Calculated properties

Task: estimate the PBEsol on HSE06 geometries result for Fe on Ga's site next to Ge on Ga's site in beta-Ga2O3 [C2/m] (charge 0, spin 2, on the Ga site with 4 O at a mean 1.84 Å and the Ga site with 6 O at a mean 2.00 Å, about C1 symmetry).
Answer: total spin-up minus spin-down population of the Fe atoms 3.67 electrons, total spin-up minus spin-down population of the Ga atoms -0.04 electrons, total spin-up minus spin-down population of the Ge atoms 0.01 electrons and total spin-up minus spin-down population of the O atoms 0.36 electrons